Simulation summary

Sc2Ba2O5 (Pbam), Br_{i} center | r2SCAN meta-GGA (remark: with one O atom pushed out of its site, with the framework broken) | binding energy Eb of one inserted Br atom -1.85 eV